cubic NiCuTe (#216)
functional: LDA
energy of formation: -0.1 eV per atom

monoclinic AgAu₅Zn₄ (#12)
functional: HSE06
calculated band gap: 0.0 eV

MgLuPt2Al2 (P-3m1)
functional: PBEsol
lowest optical phonon at the zone centre (negative if imaginary): 79.22 cm⁻¹

rhombohedral Cs₃AuSeS (#161)
functional: PET-OMAD-S (machine-learned potential)
elastic constant C44: 5.30 GPa
Poisson's ratio (Hill average): 0.352
longitudinal speed of sound in a polycrystal: 2.194 km/s
transverse speed of sound in a polycrystal: 1.049 km/s
elastic Debye temperature: 102.1 K

SrZnSi3 (I4mm)
functional: HSE06
lowest optical phonon at the zone centre (negative if imaginary): 107.8 cm⁻¹

tetragonal NbVAu₂ (#123), +1.5% biaxial strain parallel to (110)
functional: LDA
density of states within about 0.2 eV of the Fermi level: 1.150 states/eV per atom
mean Fermi velocity: 3.361 10⁵ m/s

monoclinic KNaTl₂I₄ (#10), +1.5% uniaxial strain parallel to [100]
functional: PBEsol
volume: 40 Å³ per atom

tetragonal BaLaCuSe₄ (#107)
functional: r2SCAN
lowest optical phonon at the zone centre (negative if imaginary): 57.45 cm⁻¹